When the (10-10) NiAs-type palladium monotelluride surface (sites: 1) is calculated with RPA, on RPBE's structures, the ΔE_H* (RPA) is 0.31 eV.
We ran RPA, on RPBE's structures on the (101) L10 PdZn surface (P4/mmm) (sites: 2) and found that its ΔE_H* (RPA) is -0.23 eV.